First-principles data

[r2SCAN+U] AgNiCo3O8 (space group C2/m): formation energy = -0.84 eV per atom
[r2SCAN meta-GGA] Y2CS (space group R-3m): density = 4.84 g/cm³, cohesive energy = 6.24 eV/atom
[r2SCAN meta-GGA] Rb2AgScBr6 (space group Fm-3m): volume = 32.6 Å³ per atom
[r2SCAN meta-GGA] beryllium phosphorus nitride (BeP2N4) (space group Fd-3m): mean electron effective mass = 0.48 electron masses